{"compound": "Li2Sr3Ge3", "space_group": "Cmcm", "system": "(110) surface plane", "method": "r2SCAN+rVV10", "surface energy σ [J/m2]": 0.80}
{"compound": "SmRhBi", "space_group": "Pnma", "method": "DFT (r2SCAN)", "r2SCAN plasma frequency [eV]": 3.45, "ρ(300 K) for 8 nm × 8 nm wire from r2SCAN [μΩ cm]": 61.9, "r2SCAN electron-phonon resistivity at 77 K in the Ziman approximation [μΩ cm]": 14.58, "Drude relaxation time at 300 K (r2SCAN) [fs]": 6.2, "phonon-limited (1/ρ)(dρ/dT) at T = 300 K from r2SCAN [% per K]": 0.341, "resistivity ratio of the least conductive to the most conductive direction at the r2SCAN level": 1.77}
{"compound": "In3Ga4AlSe12S8", "space_group": "P1", "method": "r2SCAN+rVV10", "theoretical density [g/cm3]": 4.41, "energy relative to competing phases [meV per atom]": 67, "cohesive energy (E_coh) [eV/atom]": 3.40}
{"compound": "MgMn2F6", "space_group": "R3", "method": "a switching path (energies and Berry phases in r2SCAN+U)", "theoretical polarization switching field [MV/cm]": 63.4}
{"compound": "La2NpO4S", "space_group": "Amm2", "method": "r2SCAN+U", "remark": "the magnetic order is undecided", "magnetization M [Bohr magnetons per atom]": 0.38}
{"compound": "BeAs2", "space_group": "C2/c", "method": "DFT (r2SCAN)", "modulus of elasticity in shear [GPa]": 59, "Young's modulus of elasticity [GPa]": 140}
{"compound": "W2FeB2", "space_group": "Immm", "method": "DFT (r2SCAN)", "remark": "the magnetic order is undecided", "highest magnetic moment on any atom [Bohr magnetons]": 1.61, "volume magnetization μ_0M [T]": 0.00, "modulus of the electron spin polarization P(E_F) [%]": 0.00, "energetic preference for ferromagnetism over the lowest-lying alternative ordering [meV per magnetic atom]": -2}
{"compound": "ordered AuCd0.75Zn0.25", "space_group": "Im-3m", "method": "DFT (r2SCAN)", "magnetization M [Bohr magnetons per atom]": 0.00}
{"compound": "AgCu3O2", "space_group": "Ibam", "system": "temperature: 900, bands: hse06, carriers: electrons, doping: 19", "method": "phonons at Γ and the response to a field (r2SCAN+U)", "DC dielectric constant specified in the AMSET settings": 7.9, "effective phonon energy for polar optical scattering [meV]": 22}
{"compound": "TiMo2N2", "space_group": "R-3m", "method": "Meep, on r2SCAN", "wire-grid polarizer extinction ratio at 365 nm [dB]": 40.6, "365 nm transmittance as a wire-grid polarizer [%]": 63}
{"compound": "Cu4AlSi", "space_group": "Amm2", "method": "DFT (r2SCAN)", "average volume per atom [Å³/atom]": 12.0}
{"compound": "Ca2Th4P5", "space_group": "P-3m1", "system": "wavelength: 555, thickness: 200", "method": "DFT-PBEsol", "minimum plasma energy over polarizations [eV]": 1.55, "middle principal plasma frequency normalised by the highest": 1, "optical transmission window width above the lowest-energy plasmon [eV]": 0.00, "reflectivity R(λ = 555 nm) [%]": 28, "quasi-static Q_LSPR (−ε_1/ε_2) at 555 nm": 0.00, "CIE 1976 lightness (L*)": 60}